Simulation summary

a-InGaZnO4 (6.9 OH/nm²), surface Ga atom (bonded to 3 O, and to O of the adsorbate; 1.1 Å below the adsorbate-free surface's top heavy atom) beside the adsorbed product of the step O-AlMe(OiPr)* + H2O → O-Al(OH)(OiPr)* + CH4 (earlier: AlMe2(OiPr) monomer binds at O-H and loses Me as CH4), adsorption density 0.86 nm⁻² | PBEsol ΔSCF on r2SCAN+rVV10 geometries (remark: its lab check passed, but had no case like this; one small patch, and a learned potential made the glass; the surface is metastable, as it has a lower form; its calibration, in a metal, may not carry over; the product may have lower forms) | Ga 2p3/2 BE (vs. E_vac of the adsorbate-free surface, one-point calibration to experiment): 1122.29 eV
gaseous C3H6, name: propene | ωB97M-V//ωB97X-D3(BJ) | ionization energy without geometry relaxation: 9.79 eV | IP_ad: 9.44 eV
Si(111) with a full layer of H, one on each top Si atom, etch step (*Si)2SiCl2 + HCl(g) → (*Si)SiCl3 + *SiH (HCl breaking the Si-Si back bond; once the site has reacted with 1 HCl), simulation cell with a 1.15 nm² cross-section parallel to the surface | transition-state theory on rev-vdW-DF2//r2SCAN+rVV10 (remark: r2SCAN+rVV10 missed its lab check on barriers) | lg(r/s⁻¹) per free surface site at 25 °C, starting from the gas at a pressure of 1 Torr: -20.7 | lg(r/s⁻¹) per free surface site at 250 °C, starting from the gas at a pressure of 1 Torr: -10.6 | lg(r/s⁻¹) per free surface site at 600 °C, starting from the gas at a pressure of 1 Torr: -5.1 | lg(k/s⁻¹) at 25 °C, reactant already adsorbed: -14.6 | lg(k/s⁻¹) at 250 °C, reactant already adsorbed: -3.3
amorphous In-Ga oxide (In:Ga = 3:1), In atom (bonded to 6 O at 2.08 to 2.27 Å), defect-free, quenched sample 3 | DFT (r2SCAN) (remark: such values missed their lab check, which had only other elements; a learned potential made the glass) | quadrupole coupling constant C_Q of ¹¹⁵In: 181 MHz | quadrupole asymmetry parameter η: 0.30
reaction Al(Me-amd)Cl* → Al(Me-amd)* + Cl* on Al-terminated θ-CuAl2(001), Me-amd: N,N'-dimethylacetamidinate | rev-vdW-DF2 (remark: this method missed its lab check) | activation energy from the adsorbed reactant: 0.75 eV
Te1 Zn1 (No. 216), APB on (110), with in-plane displacement from the ideal configuration, n-type, carrier density 2×10²⁰ cm⁻³ | DFT (r2SCAN) (remark: not checked against measurements) | fault energy per unit area: 1113 mJ/m²
parallel bilayer of HfSe2 with its upper layer shifted 5/6 of the cell's long diagonal from AbC CaB stacking, sites lettered from the bottom, anions in capitals, AbC AbC is at 1/3 | r2SCAN+rVV10 (remark: not checked against measurements) | ΔE_stack vs. AbC AbC: 56.37 meV per unit cell | interlayer distance between facing atomic planes: 3.516 Å
initially bare Mo(110), then modified (added H: 3.6 per nm²), recoil ejection of Mo from the surface, kick along the outward normal to the Mo atom, which has 10 Mo-Mo and 1 Mo-H bonds to the surface and lies 1.07 Å below the highest atom, 0.84 nm² cell at 0 K | PBEsol on r2SCAN geometries (remark: the same calculation in r2SCAN missed its lab check on differences between elements' cohesive energies) | energy required to fully detach neutral Mo without re-optimisation of any atomic positions: 9.14 eV
gaseous propionic acid (EtCOOH), C atom (bonded to 2 H and 2 C), in the isolated-molecule limit | r2SCAN+rVV10 | carbon–hydrogen bond length: 1.09 Å | smallest bonded C–C distance: 1.50 Å | length of the longest carbon–carbon bond: 1.52 Å
a-Si2N2O with NH2, OH and NH surface densities of 1.7, 3.4 and 3.4 nm⁻², (tert-butyl)phosphine adsorbed, 1.18 nm² surface unit cell, gas-phase pressure of 10 Pa | transition-state theory on ωB97M-V//r2SCAN+rVV10 (remark: not checked against measurements; one patch of a glass that a learned potential made; the slab has a lower form) | log10(equilibrium coverage) of the molecularly adsorbed species at 250 °C, as a fraction of sites and with reactions neglected: -7.3
the reaction cyclo[CH2CH2CHCHCH]* → CpH* + H* on Si/Ti-terminated C54-TiSi2(131) (axes a < b < c) | rev-vdW-DF2 (remark: not checked against measurements) | reaction energy E_rxn, non-interacting separate adsorbates: 0.13 eV
thermal ALD of iridium on Ir(111) with Ir(N,N'-dimethylacetamidinate)(CO)2 followed by (CH3)3CNH2, doses: 10 Pa for 2 s then 100 Pa for 10 s, with 5 s purges, Me-amd: N,N'-dimethylacetamidinate | a mean-field microkinetic model on rev-vdW-DF2 (worse than guessing on published processes) (remark: this model missed its lab check; the model has no sink for the precursor's carbon, so any that stays limits growth; no growth of Ir, with solid C favoured; that may be false, as this functional puts deposition too far uphill) | net per-cycle Ir growth at 100 °C: 0.039 atoms/nm²
free-standing 1T-ZrSe2 monolayer with one Zr atom replaced by vanadium | r2SCAN+rVV10 (remark: such values missed their lab check) | double acceptor level (2-/-) above Ev: 0.97 eV | double acceptor level (2-/-) below Ec: -0.13 eV | ε(-1/-2) − E_vac: -5.02 eV
gaseous PHBr2, name: dibromophosphine | binary-encounter-Bethe (BEB) theory on Hartree-Fock orbitals with an ωB97M-V threshold (remark: not checked against measurements) | total electron ionization cross section at 10 eV: 0.0270 Å² | total electron ionization cross section at 12 eV: 0.531 Å² | total electron ionization cross section at 15 eV: 2.29 Å² | total electron ionization cross section at 20 eV: 5.33 Å² | total electron ionization cross section at 30 eV: 8.92 Å² | total electron ionization cross section at 50 eV: 11.4 Å²
Si-terminated (112) slab of tetragonal MoSi2 with Ru substituted at one Si site 0.5 Å below the surface | BEEF-vdW on rescaled rev-vdW-DF2 geometries (remark: the same calculation in rev-vdW-DF2 missed its lab check on pure metals; metastable, as a structure with a displaced host atom lies lower) | substitution energy E_sub (Ru on the Si site, elemental solid reference states): 0.79 eV | energy of segregation from the corresponding site 4.4 Å deep to this site (negative if favorable): -1.73 eV
near-interfacial O_i defect in an a-Al2O3/a-InGa3Zn2O8 stack, amorphous InGa3Zn2O8 layer, 1.6 Å away from interface 2, bonded to 1 oxygen when the charge is +2, and to 2 gallium and 1 zinc when it is -2 | hybrid DFT (HSE06) (remark: one site in one model; this method missed its lab check; includes rebonding) | unrelaxed trap level (+1 → 0, initial-state geometry) above the valence band top of amorphous InGa3Zn2O8: 3.49 eV | lattice relaxation energy following the vertical +1 → 0 transition: 1.93 eV | unrelaxed trap level (0 → +1, initial-state geometry) above the valence band top of amorphous InGa3Zn2O8: 0.15 eV | lattice relaxation energy following the vertical 0 → +1 transition: 1.41 eV | 1D configuration coordinate offset ΔQ, charge states +1/0: 6.1 amu^½ Å